DFT results

HISS predicts that the (111) surface of L12 MnPd3 (Pm-3m) (11.1 Å film) has a computed electronic band gap of 0.00 eV.